Simulation summary

When orthorhombic TmPdGa2 in Cmcm is calculated with r²SCAN, the elastic constant (C11) is 195 GPa, the elastic constant (C12) is 69.3 GPa, the elastic constant (C13) is 100 GPa, the elastic constant (C22) is 197 GPa, the elastic constant (C23) is 66.0 GPa and the elastic constant (C33) is 155 GPa.
When tetragonal LaCoRuP2 in I-4m2 is calculated with r²SCAN, the elastic constant (C11) is 276 GPa, the elastic constant (C12) is 98.3 GPa, the elastic constant (C13) is 86.0 GPa, the elastic constant (C33) is 154 GPa, the elastic constant (C44) is 47.9 GPa and the elastic constant (C66) is 121 GPa.
When monoclinic Ni7Pd5 in C2/m is calculated with r²SCAN, the elastic constant (C46) is -1.5 GPa.
When Sr2AgMoO6 in P21/c is calculated with r²SCAN (remark: elastically unstable), the elastic constant (C46) is 9.0 GPa.
We ran r²SCAN on monoclinic Mg2O(SO4) in C2/m and found that its elastic constant (C46) is 20.2 GPa.
We ran r2SCAN+U on Y2NiPdO6 in P21/c and found that its elastic constant (C44) is 94.2 GPa, its elastic constant (C55) is 61.1 GPa, its elastic constant (C66) is 94.0 GPa, its elastic constant (C15) is 3.8 GPa, its elastic constant (C25) is 3.8 GPa and its elastic constant (C35) is -6.6 GPa.
We ran r²SCAN on tetragonal MgZn4Ga4 in I4/mmm and found that its elastic constant (C11) is 88.1 GPa, its elastic constant (C12) is 67.7 GPa, its elastic constant (C13) is 42.6 GPa, its elastic constant (C33) is 140 GPa, its elastic constant (C44) is 3.8 GPa and its elastic constant (C66) is 11.3 GPa.
We ran r²SCAN on orthorhombic ZrFe5Al7 in Imm2 and found that its elastic constant (C44) is 70.8 GPa, its elastic constant (C55) is 68.3 GPa and its elastic constant (C66) is 80.5 GPa.